| formula | space group | system | theory | result |
|---|---|---|---|---|
| O3-type NaCrS2 | R-3m | double counting: following, kelvin: 600 | PBEsol+DMFT at 600 K | proportion of states on the magnetic ions at the poorer edge of the DMFT band gap, defined as 0 if the gap is absent or set by a broad band 62 %; mean persistent Cr moment (DMFT) 3.1 Bohr magnetons |
| cubic VCrRh$_6$ | Fm-3m, no. 225 | double counting: fixed, kelvin: 600 | PBEsol+DMFT at 600 K with a fixed double counting | proportion of states on the magnetic ions at the poorer edge of the DMFT band gap, defined as 0 if the gap is absent or set by a broad band 0.0 % |
| cubic YCo$_{13}$ | Fm-3c, no. 226 | double counting: fixed, kelvin: 1200 | PBEsol+DMFT at 1200 K with a fixed double counting | proportion of states on the magnetic ions at the poorer edge of the DMFT band gap, defined as 0 if the gap is absent or set by a broad band 0.0 % |
| orthorhombic Co$_2$GaAl$_4$ | Cmcm, no. 63 | double counting: fixed, kelvin: 600 | PBEsol+DMFT at 600 K with a fixed double counting | proportion of states on the magnetic ions at the poorer edge of the DMFT band gap, defined as 0 if the gap is absent or set by a broad band 0.0 % |
| tetragonal Ti$_4$FeGeSb$_2$ | I4/mcm, no. 140 | double counting: fixed, kelvin: 600 | PBEsol+DMFT at 600 K with a fixed double counting | proportion of states on the magnetic ions at the poorer edge of the DMFT band gap, defined as 0 if the gap is absent or set by a broad band 0.0 % |
| PbVO3 | P4mm | double counting: following, kelvin: 600 | PBEsol+DMFT at 600 K | proportion of states on the magnetic ions at the poorer edge of the DMFT band gap, defined as 0 if the gap is absent or set by a broad band 79 % |
| rhombohedral TiFeCoSn | R-3m, no. 166 | u: 6.7, j: 0.82, double counting: fixed, kelvin: 600 | PBEsol+DMFT at 600 K with U = 6.7 eV, J = 0.82 eV and a fixed double counting | proportion of states on the magnetic ions at the poorer edge of the DMFT band gap, defined as 0 if the gap is absent or set by a broad band 0.0 % |
| NiAs-type CoSb | P6$_3$/mmc, no. 194 | double counting: fixed, kelvin: 600 | PBEsol+DMFT at 600 K with a fixed double counting | proportion of states on the magnetic ions at the poorer edge of the DMFT band gap, defined as 0 if the gap is absent or set by a broad band 0.0 % |